Formula & Symmetry & Theory & Volume-normalized absorption cross section of a small nanosphere in water (400–700 nm) [μm²/μm³] & Volume-normalized absorption cross section of a small nanosphere in water (700–1350 nm) [μm²/μm³] \\
\hline
rhombohedral YMg₃Rh₈ & R3m & r²SCAN & 14 & 2.7 \\
cubic Y₄CuAl₁₂ & Im3̄m & r²SCAN & 10 & 4.3 \\
tetragonal CoAgAl₂ & P4/mmm & r²SCAN & 15 & 9.0 \\
tetragonal Co₅Si & P4/mmm & r²SCAN & 15 & 4.7 \\
monoclinic Sc₃GaTe₂ & C2/m & r²SCAN & 16 & 7.3 \\
orthorhombic ZrNiCd & Cmcm & r²SCAN & 14 & 4.7 \\
Hf2VCo3 & R-3m & r²SCAN & 9.5 & 3.7 \\
Mn2NiPd5 & I4/mmm & r²SCAN & 14 & 5.9 \\
U2Ru2Sn & P4/mbm & r²SCAN & 10 & 3.4 \\
orthorhombic SrCaAg & Pnma & r²SCAN & 61 & 5.2 \\
monoclinic Sr₂Ru₂Ga₂C & C2/m & r²SCAN & 18 & 7.7 \\
tetragonal BaPtIn₃ & I4mm & r²SCAN & 24 & 4.7 \\